Within DFT (r2SCAN), CoIr [Pmma] is found to have a plasma energy of 4.63 eV, an rms band velocity at the Fermi level of 3.38 ×10⁵ m/s, an interconnect figure of merit ρλ of 8.43 ×10⁻¹⁶ Ω m², an ω_p,min of 3.17 eV, a maximum plasma frequency of 5.93 eV and a ρλ along the most favorable axis of 5.36 ×10⁻¹⁶ Ω m².
Within DFT (r2SCAN), Zr2Co2In [P4/mbm] is found to have a plasma energy of 2.62 eV, an rms band velocity at the Fermi level of 2.39 ×10⁵ m/s, an interconnect figure of merit ρλ of 20.5 ×10⁻¹⁶ Ω m², an ω_p,min of 2.15 eV, a maximum plasma frequency of 3.37 eV and a ρλ along the most favorable axis of 14.4 ×10⁻¹⁶ Ω m².
Within DFT (r2SCAN), Sc6GaAs2Se3 [C2/m] is found to have a plasma energy of 3.01 eV, an rms band velocity at the Fermi level of 4.89 ×10⁵ m/s, an interconnect figure of merit ρλ of 28.7 ×10⁻¹⁶ Ω m², an ω_p,min of 2.74 eV, a maximum plasma frequency of 3.15 eV and a ρλ along the most favorable axis of 25.5 ×10⁻¹⁶ Ω m².
Within r2SCAN+rVV10, FrGaP [Immm] is found to have a plasma energy of 1.07 eV, an rms band velocity at the Fermi level of 2.26 ×10⁵ m/s, an interconnect figure of merit ρλ of 105 ×10⁻¹⁶ Ω m², an ω_p,min of 0.21 eV, a maximum plasma frequency of 1.47 eV and a ρλ along the most favorable axis of 61.5 ×10⁻¹⁶ Ω m².
Within DFT (r2SCAN), Sc2Pd3Si4 [Cmce] is found to have a plasma energy of 2.83 eV, an rms band velocity at the Fermi level of 3.33 ×10⁵ m/s, an interconnect figure of merit ρλ of 22.4 ×10⁻¹⁶ Ω m², an ω_p,min of 2.73 eV, a maximum plasma frequency of 2.88 eV and a ρλ along the most favorable axis of 21.8 ×10⁻¹⁶ Ω m².
Within DFT (r2SCAN), Ca2PdAlO6 [P21/c] is found to have a plasma energy of 1.61 eV, an rms band velocity at the Fermi level of 1.49 ×10⁵ m/s, an interconnect figure of merit ρλ of 30.3 ×10⁻¹⁶ Ω m², an ω_p,min of 1.58 eV, a maximum plasma frequency of 1.67 eV and a ρλ along the most favorable axis of 28.6 ×10⁻¹⁶ Ω m².
MgNb2Rh3 [P4/mmm] was studied in DFT (r2SCAN), where its plasma energy equals 5.57 eV, its rms band velocity at the Fermi level equals 4.74 ×10⁵ m/s, its interconnect figure of merit ρλ equals 8.32 ×10⁻¹⁶ Ω m², its ω_p,min equals 4.95 eV, its maximum plasma frequency equals 5.86 eV and its ρλ along the most favorable axis equals 7.37 ×10⁻¹⁶ Ω m².
ScZr2Ag [Pmma] was studied in DFT (r2SCAN), where its plasma energy equals 2.98 eV, its rms band velocity at the Fermi level equals 3.13 ×10⁵ m/s, its interconnect figure of merit ρλ equals 18.6 ×10⁻¹⁶ Ω m², its ω_p,min equals 2.50 eV, its maximum plasma frequency equals 3.24 eV and its ρλ along the most favorable axis equals 15.0 ×10⁻¹⁶ Ω m².
BaYTl2 [P4/mmm] was studied in DFT (r2SCAN), where its plasma energy equals 4.32 eV, its rms band velocity at the Fermi level equals 6.12 ×10⁵ m/s, its interconnect figure of merit ρλ equals 17.3 ×10⁻¹⁶ Ω m², its ω_p,min equals 2.96 eV, its maximum plasma frequency equals 4.86 eV and its ρλ along the most favorable axis equals 13.8 ×10⁻¹⁶ Ω m².
Y8AuSe4S3 [R-3m] was studied in DFT (r2SCAN), where its plasma energy equals 2.99 eV, its rms band velocity at the Fermi level equals 3.69 ×10⁵ m/s, its interconnect figure of merit ρλ equals 23.3 ×10⁻¹⁶ Ω m², its ω_p,min equals 2.66 eV, its maximum plasma frequency equals 3.15 eV and its ρλ along the most favorable axis equals 20.8 ×10⁻¹⁶ Ω m².
Within DFT (r2SCAN), Ce2Ni2Sn [Immm] is found to have a plasma energy of 2.45 eV, an rms band velocity at the Fermi level of 2.02 ×10⁵ m/s, an interconnect figure of merit ρλ of 20.5 ×10⁻¹⁶ Ω m², an ω_p,min of 2.34 eV, a maximum plasma frequency of 2.56 eV and a ρλ along the most favorable axis of 19.0 ×10⁻¹⁶ Ω m².
SrAu4Al8Si [P4mm] was studied in DFT (r2SCAN), where its plasma energy equals 4.59 eV, its rms band velocity at the Fermi level equals 7.41 ×10⁵ m/s, its interconnect figure of merit ρλ equals 18.5 ×10⁻¹⁶ Ω m², its ω_p,min equals 2.54 eV, its maximum plasma frequency equals 5.33 eV and its ρλ along the most favorable axis equals 14.2 ×10⁻¹⁶ Ω m².
Within DFT (r2SCAN), TbRhIn [P-62m] is found to have a plasma energy of 3.41 eV, an rms band velocity at the Fermi level of 4.02 ×10⁵ m/s, an interconnect figure of merit ρλ of 18.3 ×10⁻¹⁶ Ω m², an ω_p,min of 2.90 eV, a maximum plasma frequency of 4.26 eV and a ρλ along the most favorable axis of 11.7 ×10⁻¹⁶ Ω m².
TbNi4Au [F-43m] was studied in DFT (r2SCAN), where its plasma energy equals 3.14 eV, its rms band velocity at the Fermi level equals 2.43 ×10⁵ m/s, its interconnect figure of merit ρλ equals 15.4 ×10⁻¹⁶ Ω m² and its spin polarization of the current equals -8 %.
Within DFT (r2SCAN), Ba2AuGa3Ge4 [P-4m2] is found to have a plasma energy of 4.62 eV, an rms band velocity at the Fermi level of 7.37 ×10⁵ m/s, an interconnect figure of merit ρλ of 19.8 ×10⁻¹⁶ Ω m², an ω_p,min of 1.49 eV, a maximum plasma frequency of 5.55 eV and a ρλ along the most favorable axis of 14.1 ×10⁻¹⁶ Ω m².
Sc2Co3Al9 [Cmcm] was studied in DFT (r2SCAN), where its plasma energy equals 2.92 eV, its rms band velocity at the Fermi level equals 3.40 ×10⁵ m/s, its interconnect figure of merit ρλ equals 21.0 ×10⁻¹⁶ Ω m², its ω_p,min equals 2.24 eV, its maximum plasma frequency equals 3.25 eV and its ρλ along the most favorable axis equals 16.9 ×10⁻¹⁶ Ω m².
Within DFT (r2SCAN), Hf2CoAs2 [P63/mmc] is found to have a plasma energy of 2.85 eV, an rms band velocity at the Fermi level of 4.45 ×10⁵ m/s, an interconnect figure of merit ρλ of 28.6 ×10⁻¹⁶ Ω m², an ω_p,min of 2.45 eV, a maximum plasma frequency of 3.51 eV and a ρλ along the most favorable axis of 18.5 ×10⁻¹⁶ Ω m².
Within DFT (r2SCAN), BaSc2Sn2O [P4/mmm] is found to have a plasma energy of 2.70 eV, an rms band velocity at the Fermi level of 4.42 ×10⁵ m/s, an interconnect figure of merit ρλ of 34.4 ×10⁻¹⁶ Ω m², an ω_p,min of 2.08 eV, a maximum plasma frequency of 3.63 eV and a ρλ along the most favorable axis of 20.7 ×10⁻¹⁶ Ω m².
SrAgGaAl2 [Imm2] was studied in DFT (r2SCAN), where its plasma energy equals 5.25 eV, its rms band velocity at the Fermi level equals 8.27 ×10⁵ m/s, its interconnect figure of merit ρλ equals 15.1 ×10⁻¹⁶ Ω m², its ω_p,min equals 5.01 eV, its maximum plasma frequency equals 5.55 eV and its ρλ along the most favorable axis equals 13.5 ×10⁻¹⁶ Ω m².
La6Ir2AsSe3 [C2/m] was studied in r2SCAN+rVV10, where its plasma energy equals 1.87 eV, its rms band velocity at the Fermi level equals 3.07 ×10⁵ m/s, its interconnect figure of merit ρλ equals 45.2 ×10⁻¹⁶ Ω m², its ω_p,min equals 1.28 eV, its maximum plasma frequency equals 2.26 eV and its ρλ along the most favorable axis equals 33.0 ×10⁻¹⁶ Ω m².
Within DFT (r2SCAN), Ag3Zn7Al2 [P2/m] is found to have a plasma energy of 6.06 eV, an rms band velocity at the Fermi level of 9.92 ×10⁵ m/s, an interconnect figure of merit ρλ of 14.2 ×10⁻¹⁶ Ω m², an ω_p,min of 5.65 eV, a maximum plasma frequency of 6.31 eV and a ρλ along the most favorable axis of 12.8 ×10⁻¹⁶ Ω m².
In5Bi2 [C2/m] was studied in r2SCAN+rVV10, where its plasma energy equals 4.91 eV, its rms band velocity at the Fermi level equals 7.65 ×10⁵ m/s, its interconnect figure of merit ρλ equals 16.7 ×10⁻¹⁶ Ω m², its ω_p,min equals 4.59 eV, its maximum plasma frequency equals 5.46 eV and its ρλ along the most favorable axis equals 14.4 ×10⁻¹⁶ Ω m².
La4SbPSe2 [P2/m] was studied in r2SCAN+rVV10, where its plasma energy equals 3.57 eV, its rms band velocity at the Fermi level equals 5.90 ×10⁵ m/s, its interconnect figure of merit ρλ equals 23.8 ×10⁻¹⁶ Ω m², its ω_p,min equals 3.49 eV, its maximum plasma frequency equals 3.74 eV and its ρλ along the most favorable axis equals 22.1 ×10⁻¹⁶ Ω m².
Y2NiPt3Si4 [P-4m2] was studied in DFT (r2SCAN), where its plasma energy equals 4.77 eV, its rms band velocity at the Fermi level equals 5.52 ×10⁵ m/s, its interconnect figure of merit ρλ equals 12.6 ×10⁻¹⁶ Ω m², its ω_p,min equals 3.74 eV, its maximum plasma frequency equals 5.21 eV and its ρλ along the most favorable axis equals 10.5 ×10⁻¹⁶ Ω m².
VCr4Al [F-43m] was studied in DFT (r2SCAN), where its plasma energy equals 4.05 eV, its rms band velocity at the Fermi level equals 4.24 ×10⁵ m/s and its interconnect figure of merit ρλ equals 14.1 ×10⁻¹⁶ Ω m².
Ca3Mg7Pd4 [C2/m] was studied in DFT (r2SCAN), where its plasma energy equals 4.34 eV, its rms band velocity at the Fermi level equals 6.13 ×10⁵ m/s, its interconnect figure of merit ρλ equals 17.4 ×10⁻¹⁶ Ω m², its ω_p,min equals 3.92 eV, its maximum plasma frequency equals 4.84 eV and its ρλ along the most favorable axis equals 14.3 ×10⁻¹⁶ Ω m².
LaPt3Al2 [Cmcm] was studied in DFT (r2SCAN), where its plasma energy equals 3.61 eV, its rms band velocity at the Fermi level equals 4.27 ×10⁵ m/s, its interconnect figure of merit ρλ equals 17.5 ×10⁻¹⁶ Ω m², its ω_p,min equals 3.05 eV, its maximum plasma frequency equals 3.95 eV and its ρλ along the most favorable axis equals 15.1 ×10⁻¹⁶ Ω m².
Within DFT (r2SCAN), La4Y3 [I4/mmm] is found to have a plasma energy of 3.02 eV, an rms band velocity at the Fermi level of 3.47 ×10⁵ m/s, an interconnect figure of merit ρλ of 19.7 ×10⁻¹⁶ Ω m², an ω_p,min of 1.63 eV, a maximum plasma frequency of 3.52 eV and a ρλ along the most favorable axis of 14.7 ×10⁻¹⁶ Ω m².
MgNb3S6 [P6322] was studied in DFT (r2SCAN), where its plasma energy equals 2.37 eV, its rms band velocity at the Fermi level equals 3.45 ×10⁵ m/s, its interconnect figure of merit ρλ equals 30.7 ×10⁻¹⁶ Ω m², its ω_p,min equals 1.37 eV, its maximum plasma frequency equals 2.74 eV and its ρλ along the most favorable axis equals 23.4 ×10⁻¹⁶ Ω m².
Within DFT (r2SCAN), La6ZnSn2 [P-62m] is found to have a plasma energy of 2.14 eV, an rms band velocity at the Fermi level of 2.77 ×10⁵ m/s, an interconnect figure of merit ρλ of 32.7 ×10⁻¹⁶ Ω m², an ω_p,min of 1.71 eV, a maximum plasma frequency of 2.82 eV and a ρλ along the most favorable axis of 22.1 ×10⁻¹⁶ Ω m².
Within DFT (r2SCAN), ZnIn2 [Fm-3m] is found to have a plasma energy of 8.79 eV, an rms band velocity at the Fermi level of 14.1 ×10⁵ m/s and an interconnect figure of merit ρλ of 9.26 ×10⁻¹⁶ Ω m².
Within r2SCAN+U, Na2NiRhO4 [P2/m] is found to have a plasma energy of 1.64 eV, an rms band velocity at the Fermi level of 1.74 ×10⁵ m/s, an interconnect figure of merit ρλ of 37.1 ×10⁻¹⁶ Ω m², an ω_p,min of 0.66 eV, a maximum plasma frequency of 2.37 eV and a ρλ along the most favorable axis of 19.5 ×10⁻¹⁶ Ω m².